First-principles data

DFT-PBEsol predicts that orthorhombic Sn₂Fe₉Si [Immm, orthorhombic] has an energy of mixing from Fe3Sn and Fe3Si in the Fm-3m structure of 14.68 meV/atom, a Poisson's ratio (Hill average) of 0.365, a longitudinal speed of sound in a polycrystal of 5.194 km/s, a transverse speed of sound in a polycrystal of 2.398 km/s and an elastic Debye temperature of 349.6 K.